Task: estimate the r2SCAN ΔSCF on r2SCAN+rVV10 geometries result for a Xe atom (no bond to the surface) of reacted XeF2 (split into Xe (with no bond to the surface) and 2 × F (on Ti)) on O-terminated TiN(111) (1 ML of O on the sites of the next N layer, with H on one third of the O atoms) (areal coverage of 1.08 per square nanometer) (remark: not checked against measurements; an idealized termination; other products may be lower).
Answer: initial-state (IS) shift of the Xe 3d5/2 core-electron binding energy from that of Xe attached to 2 F in gaseous XeF2, corrected by adding the adsorbate-free surface's work function -3.66 eV